DFT results

Formula; Space group; Functional; Formation energy [eV per atom]
CaNi4As4; P4/mmm; r2SCAN+rVV10; -0.43